{"formula": "Ge(111) with one chemisorbed hydrogen atom on every atop site", "case": "recoil ejection of Ge from the surface, kick along the outward normal to the Ge atom, which has 4 Ge-Ge bonds to the surface and lies 2.34 Å below the highest atom, 1.25 nm² cell at 0 K, one trajectory after a recoil of 11.12 eV", "xc": "r2SCAN molecular dynamics", "magnetisation integrated within the Ge's atomic spheres at t = 9.72 fs [Bohr magnetons]": 0.00, "magnetisation integrated within the Ge's atomic spheres at t = 20.49 fs [Bohr magnetons]": 0.00, "magnetisation integrated within the Ge's atomic spheres at t = 29.98 fs [Bohr magnetons]": 0.22, "magnetisation integrated within the Ge's atomic spheres at t = 41.74 fs [Bohr magnetons]": 0.06, "magnetisation integrated within the Ge's atomic spheres at t = 54.09 fs [Bohr magnetons]": 0.01, "magnetisation integrated within the Ge's atomic spheres at t = 65.04 fs [Bohr magnetons]": 0.02}